Simulation summary

Formula, Space group, Case, Method, Remark, Result
Ba15MnP48, "P1, no. 1", -, r2SCAN+rVV10, the magnetic order is undecided, magnetic moment 0.1 μB per atom
TmGaS3, Ama2, -, r2SCAN+rVV10, 4f moments left out, magnetic moment 0.0 μB per atom
Ta18Al6C12O, "P-62m, no. 189", no spin, r²SCAN, -, formation energy -0.6 eV per atom
Sr3Pd2P3, "Cmcm, no. 63", (001) slab, r²SCAN, -, surface energy 0.8 J/m²